Crystal & Space group & Case & Functional & Density of states within about 0.4 eV of the Fermi level [states/eV per atom] \\
\hline
yttrium hafnium nitride (YHf5N6) & C2/m, No. 12 & neutral hafnium vacancy (site 1 of 3), 36-atom host supercell & r2SCAN & 0.205 \\